Computed values

Co₃Sn₂S₂ (R-3m), Sb_Sn defect (8-fold site), 25% Sb substitution by r²SCAN → total magnetization of the cell 5 μ_B, largest single-site spin moment (m_max) 1.159 μ_B
Y2O2Se (P-3m1), (11-20) surface, 3.8 Å film by GGA-PBE → surface energy 0.88 J/m^2